DFT results

We ran r2SCAN+rVV10 with HSE06 band edges on P-62m TaN(10-11) on F-43m BeS(110) (remark: this method failed a lab check: a barrier's change between two metals on one substrate) and found that its φ_Bn is 1.07 eV and its φ_Bp is 3.01 eV.
When DyCl3(010) deposited on AlSb(111)B is calculated with r2SCAN+rVV10, the separation work is 0.149 J m⁻², the shortest film–substrate distance is 3.61 Å and the interface dipole (ID) is -0.0933 eV.
When BP(110) deposited on cubic La2O3(110) is calculated with r2SCAN+rVV10, the separation work is 0.837 J m⁻², the shortest film–substrate distance is 1.39 Å and the interface dipole (ID) is 2.07 eV.
When Ca5P3O12F(11-20)/triclinic HfZrO4(101) [baddeleyite (-101)] is calculated with r2SCAN+rVV10 with HSE06 band edges, the VBM of the film relative to the substrate is -0.554 eV and the CBM of the film relative to the substrate is 1.62 eV.